{"compound": "Li1 Na1 Sb2 Zn2", "space_group": "#115", "method": "HSE06", "computed band gap [eV]": 1.04}